Br-substituted SnO2 (P42/mnm, O-site dopant fraction x = 3.12%, N_Br = 1.7×10²¹ cm⁻³), periodic array of neutral dopants, at the undoped r2SCAN lattice, site symmetry m, no spin-orbit coupling
functional: HSE06 on r2SCAN geometries
remark: this method missed its lab check; another form is close in energy, and other methods may prefer it
theoretical Eg(charged) − Eg(neutral) for the undoped host with as many extra electrons in jellium: -0.156 eV
increase in the absorption threshold energy on adding the same number of electrons to the undoped host in jellium: 1.752 eV
m*e,opt of the undoped host at matched carrier density with jellium compensation: 0.418 m_e
unscreened ħω_p (undoped host, same electron count, jellium background): 2.38 eV

InGaZnO4 (R3m) with Nb on 11.1% of the In sites (1.4×10²¹ cm⁻³), crystal with Ga and Zn in separate layers, periodic array of neutral dopants, at the undoped r2SCAN lattice, site symmetry m, no spin-orbit coupling
functional: HSE06 on r2SCAN geometries
remark: this method missed its lab check; another form is close in energy, and other methods may prefer it
theoretical Eg(charged) − Eg(neutral) for the undoped host with as many extra electrons in jellium: -0.130 eV
increase in the absorption threshold energy on adding the same number of electrons to the undoped host in jellium: 1.257 eV
m*e,opt of the undoped host at matched carrier density with jellium compensation: 0.443 m_e
unscreened ħω_p (undoped host, same electron count, jellium background): 2.06 eV

SiGe (F-43m) with B on 3.7% of the Si sites (8.7×10²⁰ cm⁻³), ordered alloy, periodic array of neutral dopants, at the undoped r2SCAN lattice, no spin-orbit coupling
functional: HSE06 on r2SCAN geometries
remark: this method missed its lab check
theoretical band gap change of the undoped host at the same hole concentration in a jellium background: -0.012 eV
optical effective mass m*_opt of the dopant-free host with as many holes and a uniform neutralizing background: 0.326 m_e
bare plasma frequency ωp of the pristine host at equal hole density in a uniform neutralising background: 1.92 eV

Si-substituted InAs (F-43m, 1.56% Si occupancy on the As site, 2.8×10²⁰ cm⁻³), ordered neutral dopants, r2SCAN+rVV10 lattice parameters of the pristine host, spin-orbit coupling neglected
functional: r²SCAN
remark: the same calculation in HSE06 missed its lab check
theoretical band gap change of the undoped host at the same hole concentration in a jellium background: 0.005 eV
optical bandgap increase of the undoped host with as many holes in a homogeneous neutralizing background: 0.252 eV
optical effective mass m*_opt of the dopant-free host with as many holes and a uniform neutralizing background: 0.470 m_e
bare plasma frequency ωp of the pristine host at equal hole density in a uniform neutralising background: 0.903 eV

β-Ga2O3 (C2/m) with Zr on 2.5% of the Ga sites (9.5×10²⁰ cm⁻³), periodic array of neutral dopants, site beside 6 O, at the undoped r2SCAN lattice, no spin-orbit coupling
functional: LAK on r2SCAN geometries
remark: the same calculation in HSE06 missed its lab check
theoretical Eg(charged) − Eg(neutral) for the undoped host with as many extra electrons in jellium: -0.005 eV
increase in the absorption threshold energy on adding the same number of electrons to the undoped host in jellium: 1.024 eV
m*e,opt of the undoped host at matched carrier density with jellium compensation: 0.427 m_e
unscreened ħω_p (undoped host, same electron count, jellium background): 1.75 eV

R3m InGaZnO4 with 6.25% of the O atoms replaced by H (3.1×10²¹ cm⁻³), crystal with Ga and Zn in separate layers, periodic array of neutral dopants, site beside 1 Ga and 3 Zn, at the undoped r2SCAN lattice, no spin-orbit coupling
functional: r²SCAN
remark: the same calculation in HSE06 missed its lab check
theoretical Eg(charged) − Eg(neutral) for the undoped host with as many extra electrons in jellium: -0.003 eV
increase in the absorption threshold energy on adding the same number of electrons to the undoped host in jellium: 1.999 eV
m*e,opt of the undoped host at matched carrier density with jellium compensation: 0.656 m_e
unscreened ħω_p (undoped host, same electron count, jellium background): 2.54 eV

4H-SiC:Sb (P63mc, 1.56% of Si sites, [Sb] = 7.6×10²⁰ cm⁻³), ordered array of neutral impurities on hexagonal (h) sites, 4 nearest-neighbor C, pure host's r2SCAN lattice, local symmetry 3m, spin-orbit coupling neglected
functional: LAK on r2SCAN geometries
remark: the same calculation in HSE06 missed its lab check; another form is close in energy, and other methods may prefer it
theoretical Eg(charged) − Eg(neutral) for the undoped host with as many extra electrons in jellium: -0.019 eV
m*e,opt of the undoped host at matched carrier density with jellium compensation: 0.432 m_e
unscreened ħω_p (undoped host, same electron count, jellium background): 1.55 eV

Si3Ge (P-4m2) with 12.5% of the Ge atoms replaced by P (1.5×10²¹ cm⁻³), periodically doped ordered alloy, neutral impurities, r2SCAN cell parameters from before doping, excluding SOC
functional: r²SCAN
remark: the same calculation in HSE06 missed its lab check
theoretical Eg(charged) − Eg(neutral) for the undoped host with as many extra electrons in jellium: -0.006 eV

GaAs (F-43m) with Mg on 6.25% of the Ga sites (1.4×10²¹ cm⁻³), periodic array of neutral dopants, at the undoped r2SCAN lattice, no spin-orbit coupling
functional: TASK on r2SCAN geometries
remark: the same calculation in HSE06 missed its lab check
theoretical band gap change of the undoped host at the same hole concentration in a jellium background: 0.013 eV
optical bandgap increase of the undoped host with as many holes in a homogeneous neutralizing background: 0.648 eV
optical effective mass m*_opt of the dopant-free host with as many holes and a uniform neutralizing background: 0.429 m_e
bare plasma frequency ωp of the pristine host at equal hole density in a uniform neutralising background: 2.10 eV

bulk Si (Fd-3m) containing Ga_Si defects at a site fraction of 0.463% (2.3×10²⁰ cm⁻³), periodically repeated neutral dopants, lattice constants fixed at the undoped r2SCAN values, no SOC
functional: r²SCAN
remark: the same calculation in HSE06 missed its lab check
theoretical band gap change of the undoped host at the same hole concentration in a jellium background: 0.005 eV
optical effective mass m*_opt of the dopant-free host with as many holes and a uniform neutralizing background: 0.333 m_e
bare plasma frequency ωp of the pristine host at equal hole density in a uniform neutralising background: 0.975 eV

Cd-substituted InAs (F-43m, 3.12% Cd occupancy on the In site, 5.6×10²⁰ cm⁻³), ordered neutral dopants, r2SCAN+rVV10 lattice parameters of the pristine host, spin-orbit coupling neglected
functional: r²SCAN
remark: the same calculation in HSE06 missed its lab check
theoretical band gap change of the undoped host at the same hole concentration in a jellium background: 0.010 eV
optical bandgap increase of the undoped host with as many holes in a homogeneous neutralizing background: 0.405 eV
optical effective mass m*_opt of the dopant-free host with as many holes and a uniform neutralizing background: 0.476 m_e
bare plasma frequency ωp of the pristine host at equal hole density in a uniform neutralising background: 1.27 eV

heavily indium-doped Si3Ge (P-4m2) with 4.17% silicon-site substitution (1.5×10²¹ cm⁻³), ordered alloy, periodic array of neutral dopants, site beside 2 Si and 2 Ge, at the undoped r2SCAN lattice, site symmetry mm2, no spin-orbit coupling
functional: TASK on r2SCAN geometries
remark: the same calculation in HSE06 missed its lab check; another form is close in energy, and other methods may prefer it
theoretical band gap change of the undoped host at the same hole concentration in a jellium background: 0.034 eV
optical effective mass m*_opt of the dopant-free host with as many holes and a uniform neutralizing background: 0.345 m_e
bare plasma frequency ωp of the pristine host at equal hole density in a uniform neutralising background: 2.45 eV

ZnO (space group P6_3mc) doped with 5.9×10²⁰ cm⁻³ of Sb replacing 1.39% of the Zn atoms, without spin-orbit coupling, r2SCAN cell size and shape kept as before doping, periodically spaced neutral dopants, local point group 3m
functional: TASK on r2SCAN geometries
remark: the same calculation in HSE06 missed its lab check; another form is close in energy, and other methods may prefer it
theoretical Eg(charged) − Eg(neutral) for the undoped host with as many extra electrons in jellium: -0.029 eV
increase in the absorption threshold energy on adding the same number of electrons to the undoped host in jellium: 0.857 eV
m*e,opt of the undoped host at matched carrier density with jellium compensation: 0.397 m_e
unscreened ħω_p (undoped host, same electron count, jellium background): 1.43 eV

ZnO (space group P6_3mc) doped with 8.8×10²⁰ cm⁻³ of F replacing 2.08% of the O atoms, periodically repeated neutral dopants, lattice constants fixed at the undoped r2SCAN values, no SOC
functional: r²SCAN
remark: the same calculation in HSE06 missed its lab check
theoretical Eg(charged) − Eg(neutral) for the undoped host with as many extra electrons in jellium: -0.018 eV
increase in the absorption threshold energy on adding the same number of electrons to the undoped host in jellium: 1.162 eV
m*e,opt of the undoped host at matched carrier density with jellium compensation: 0.437 m_e
unscreened ħω_p (undoped host, same electron count, jellium background): 1.67 eV

3C-SiC (F-43m) containing 1.5×10²¹ cm⁻³ of substitutional B_C (3.12% of the C sublattice), periodically repeated neutral dopants, lattice constants fixed at the undoped r2SCAN values, no SOC
functional: r²SCAN
remark: the same calculation in HSE06 missed its lab check
theoretical band gap change of the undoped host at the same hole concentration in a jellium background: 0.039 eV
optical effective mass m*_opt of the dopant-free host with as many holes and a uniform neutralizing background: 0.714 m_e
bare plasma frequency ωp of the pristine host at equal hole density in a uniform neutralising background: 1.71 eV

bulk Ge (Fd-3m) containing In_Ge defects at a site fraction of 1.85% (8.1×10²⁰ cm⁻³), periodic neutral impurities, r2SCAN lattice of the undoped host, spin-orbit coupling neglected, conduction band minimum taken at the L point
functional: TASK on r2SCAN geometries
remark: the same calculation in HSE06 missed its lab check; the band edge that is followed isn't the host's outermost in this method
theoretical band gap change of the undoped host at the same hole concentration in a jellium background: 0.010 eV